Cl1 Sb1 Se2 Sn1 (#12) was studied in r²SCAN+rVV10, where its formation energy per atom equals -0.55 eV/atom.